First-principles data

According to RPBE at r2SCAN's lattice, the complex formed by hydrogen in an interstitial position and carbon on the silicon site in zinc blende SiGe (an ordered alloy, charge 0, C3v symmetry) has a length of the H–C bond at the defect center in a supercell of 64 lattice sites with single-k-point sampling of 1.115 Å.